Simulation summary

## hydroxylated monoclinic ZrO2(-111), with 4.5 bridging OH per nm², carrying the product of O-H* + Ru(PhEt)(Et-chd) → O-Ru(PhEt)(Et-chd·H)*, reaction Ru(PhEt)(Et-chd·H)* + H2 → RuH(PhEt)* + Et-chd·H2, 1.33 nm² cell
optB88-vdW//r2SCAN+rVV10 results
remark: not checked against measurements
final-state energy with products adsorbed, relative to reactants at infinite separation: -0.29 eV
reaction energy from the separated reactants to the separated products: 0.10 eV
desorption energy of the gaseous by-product: 0.39 eV

## TiN(100) (clean surface), reaction [C4H9S]* + TiI4 → I* + [C4H9S]TiI3* at a full inhibitor layer of butanethiol (bound by BuSH → C4H9S* + ½ H2; 5.6 per nm²), less one molecule per cell,, 1.78 nm² supercell
optB88-vdW//r2SCAN+rVV10 results
remark: not checked against measurements; in the adsorbed product the ligand only bridges to the surface; other bonds change too; the reference layer relaxed to a lower form
final-state energy with products adsorbed, relative to reactants at infinite separation: 0.84 eV

## Si(110), with one H on each top Si atom, reaction Si-H* + HfCp(NMe2)3 → Si-Hf(NMe2)3* + CpH (HfCp(NMe2)3 = (cyclopentadienyl)tris(dimethylamido)hafnium), 1.25 nm² cell
r2SCAN+rVV10 results
remark: not checked against measurements; the gaseous product is hardly bound there
final-state energy with products adsorbed, relative to reactants at infinite separation: 1.59 eV

## clean tungsten (110) surface, reaction [C3H4F3S]* + MoCl5 → Cl* + [C3H4F3S]MoCl4* at a full inhibitor layer of CF3C2H4SH (bound by CF3C2H4SH → C3H4SF3* + ½ H2; 6.1 per nm²), less one molecule per cell,, 1.48 nm² supercell
r2SCAN+rVV10 results
remark: not checked against measurements; the reference layer relaxed to a lower form
final-state energy with products adsorbed, relative to reactants at infinite separation: -3.35 eV
reaction energy from the separated reactants to the separated products: 0.59 eV

## hydroxylated wurtzite ZnO(0001), with 5.6 bridging OH per nm², reaction O-H* + MoCl5 → O-MoCl4* + HCl, 1.08 nm² cell
rev-vdW-DF2//r2SCAN+rVV10 results
remark: not checked against measurements; the polar slab has an unscreened field
final-state energy with products adsorbed, relative to reactants at infinite separation: -2.81 eV
reaction energy from the separated reactants to the separated products: -2.51 eV
desorption energy of the gaseous by-product: 0.29 eV

## a-HfO2 with a surface OH coverage of 6.7 per nm², reaction [C4H7O2]* + HfCl4 → Cl* + [C4H7O2]HfCl3* at a full inhibitor layer of butanoic acid (bound by nPrCOOH + OH* → C4H7O2* + H2O; 5.0 per nm²), 1.19 nm² supercell
HSE06-D3(BJ)//r2SCAN+rVV10 results
remark: not checked against measurements; in the adsorbed product the ligand only bridges to the surface; one patch of a glass that a learned potential made
final-state energy with products adsorbed, relative to reactants at infinite separation: -0.27 eV

## bare TaN(100), cubic phase, distorted, reaction C2H3O2* → CH3* + CO2 at a full inhibitor layer of acetic acid (bound by AcOH → C2H3O2* + ½ H2; 5.2 per nm²), 1.54 nm² supercell
optB88-vdW//r2SCAN+rVV10 results
remark: r2SCAN+rVV10 missed its lab check on layers' densities and losses; a structure isn't fully relaxed; the ideal slab's distortion is peculiar to this cell
ΔE_rxn to the separated products: 2.69 eV
desorption energy of the gaseous by-product: 0.66 eV

## amorphous WO3 with an OH density of 4.1 nm⁻², as a model of native W oxide, reaction O-H* + MoCl5 → O-MoCl4* + HCl at a full inhibitor layer of ethanol (bound by EtOH + OH* → C2H5O* + H2O; 3.4 per nm²), 1.46 nm² supercell
rev-vdW-DF2//r2SCAN+rVV10 results
remark: not checked against measurements; a surface atom is drawn up, over an unknown barrier; one patch of a glass that a learned potential made
reaction energy from the separated reactants to the separated products: -0.04 eV

## amorphous Ta2O5 with 4.7 OH per nm², carrying the product of O-H* + Mo(PhEt)2 → O-Mo(PhEt)(PhEt·H)*, reaction Mo(PhEt)(PhEt·H)* + H2 → MoH(PhEt)(PhEt·H)* + H* (with that H on an atom that held the fragment), 1.27 nm² cell
HSE06-D3(BJ)//r2SCAN+rVV10 results
remark: not checked against measurements; one patch of a glass that a learned potential made; the precursor's own reaction is doubtful; the reference surface isn't in its lowest form; the slab has a lower form; the surface rearranged as it relaxed
final-state energy with products adsorbed, relative to reactants at infinite separation: 0.91 eV

## amorphous Si3N4 bearing 4.3 fluorine atoms and 4.3 NH groups per square nanometer, reaction RuCp2 → Ru(C5H5)* + C5H5* (opening one of the surface's Si-N bonds; RuCp2 = bis(cyclopentadienyl)ruthenium), 1.16 nm² supercell
ωB97M-V//r2SCAN+rVV10 results
remark: not checked against measurements; its edge-sharing tetrahedra may be unusually reactive; one patch of a glass that a learned potential made; the slab has a lower form
final-state energy with products adsorbed, relative to reactants at infinite separation: 2.15 eV

## clean molybdenum (110) surface, reaction MoO2Cl2 → MoO2Cl* + Cl* at a full inhibitor layer of phenylphosphonic acid (bound by PhPO3H2 → PC6H6O3* + ½ H2; 2.0 per nm²), less one molecule per cell,, 1.54 nm² supercell
optB88-vdW//r2SCAN+rVV10 results
remark: not checked against measurements
final-state energy with products adsorbed, relative to reactants at infinite separation: -4.79 eV

## amorphous MoO3 slab with a surface OH density of 4.1 per nm², modeling the native oxide on molybdenum, reaction O-H* + Ru(EtCp)2 → O-Ru(EtCp)* + EtCpH (Ru(EtCp)2 = bis(ethylcyclopentadienyl)ruthenium) at a full inhibitor layer of (dimethylamino)trimethylsilane (bound by SiMe3(NMe2) + H* → SiC3H9* + C2H7N; 2.7 per nm²), less one molecule per cell,, 1.46 nm² supercell
rev-vdW-DF2//r2SCAN+rVV10 results
remark: not checked against measurements; one patch of a glass that a learned potential made
final-state energy with products adsorbed, relative to reactants at infinite separation: 0.00 eV
reaction energy from the separated reactants to the separated products: 1.47 eV

## a-SiO2 with a surface OH coverage of 4.1 per nm², reaction O-H* + Co(iPr-amd)2 → O-Co(iPr-amd)* + HiPr-amd (Co(iPr-amd)2 = bis(N,N'-diisopropylacetamidinato)cobalt), 1.45 nm² supercell
rev-vdW-DF2//r2SCAN+rVV10 results
remark: not checked against measurements; one patch of a glass that a learned potential made; the slab has a lower form
ΔE_r for non-interacting reactants going to non-interacting products, with the surface annealed: -0.28 eV

## a-Al2O3 with a surface OH coverage of 7.2 per nm², reaction O-H* + MoO2Cl2 → O-MoO2Cl* + HCl at a full inhibitor layer of pinacolborane (bound by HBpin + H* → BC6H12O2* + H2; 2.7 per nm²), less one molecule per cell,, 1.11 nm² supercell
optB88-vdW//r2SCAN+rVV10 results
remark: not checked against measurements; one patch of a glass that a learned potential made; other bonds change too; the slab has a lower form
final-state energy with products adsorbed, relative to reactants at infinite separation: -1.60 eV
reaction energy from the separated reactants to the separated products: -0.79 eV

## clean cobalt (0001) surface, reaction HfCp2Cl2 → Hf(C5H5)2Cl* + Cl* (HfCp2Cl2 = dichlorobis(cyclopentadienyl)hafnium), 0.84 nm² supercell
r2SCAN+rVV10 results
remark: not checked against measurements
ΔE, separated reactants → adsorbed products, annealed surface: -2.00 eV

## clean ruthenium (0001) surface, reaction Ru(EtCp)2 → C14H17Ru* + H* (by C-H scission; Ru(EtCp)2 = bis(ethylcyclopentadienyl)ruthenium) at a full inhibitor layer of benzenethiol (bound by PhSH → C6H5S* + ½ H2; 1.9 per nm²), less one molecule per cell,, 1.57 nm² supercell
rev-vdW-DF2//r2SCAN+rVV10 results
remark: not checked against measurements; the inhibitors move aside, over an unknown barrier
final-state energy with products adsorbed, relative to reactants at infinite separation: -1.86 eV

## bare NiSi(010), in the setting Pnma, whose b is the shortest axis, reaction Hf(NMe2)4 → Hf(NMe2)3* + NMe2* (Hf(NMe2)4 = tetrakis(dimethylamido)hafnium) at a full inhibitor layer of aniline (bound by aniline → C6H6N* + H*; 2.7 per nm²), 1.13 nm² cell
optB88-vdW//r2SCAN+rVV10 results
remark: not checked against measurements; the slab has a lower form
final-state energy with products adsorbed, relative to reactants at infinite separation: 1.17 eV

## hydrogen-passivated Si0.5Ge0.5(100)-(2×1) surface with a single H on every dimer atom, reaction Ge-H* + MoF6 → Ge-F* + MoHF5, 1.22 nm² supercell
r2SCAN+rVV10 results
remark: not checked against measurements; one random arrangement of the alloy
final-state energy with products adsorbed, relative to reactants at infinite separation: 0.13 eV
reaction energy from the separated reactants to the separated products: 0.94 eV
desorption energy of the gaseous by-product: 0.81 eV

## clean copper (110) surface, reaction C5H14NSi* → CH2* + C4H12NSi* at a full inhibitor layer of (dimethylamino)trimethylsilane (bound by SiMe3(NMe2) → SiC5H14N* + ½ H2; 1.9 per nm²), 1.08 nm² supercell
rev-vdW-DF2//r2SCAN+rVV10 results
remark: r2SCAN+rVV10 missed its lab check on layers' densities and losses; the products may lie far above their lowest places
E_rxn, adsorbed final state: 1.17 eV

## disordered RuO2 layer on Ru(0001), with 3.8 OH per nm² (a model of ruthenium's native oxide), reaction [C4H9S]* + MoCl5 → Cl* + [C4H9S]MoCl4 at a full inhibitor layer of butanethiol (bound by BuSH + OH* → C4H9S* + H2O; 3.8 per nm²), less one molecule per cell,, 1.57 nm² cell
r2SCAN+rVV10 results
remark: not checked against measurements; its electronic state is in doubt; one patch of a glass that a learned potential made; the reference layer relaxed to a lower form
reaction energy from the separated reactants to the separated products: 0.36 eV

## hydroxylated hexagonal La2O3(0001) (10.0 OH/nm²), reaction MoO2Cl2 → MoO2Cl* + Cl* at a full inhibitor layer of aniline (bound by aniline + OH* → C6H6N* + H2O; 3.3 per nm²), 1.20 nm² supercell
optB88-vdW//r2SCAN+rVV10 results
remark: not checked against measurements; other bonds change too; the slab has a lower form; the surface has many forms, and lower ones may exist
final-state energy with products adsorbed, relative to reactants at infinite separation: -1.40 eV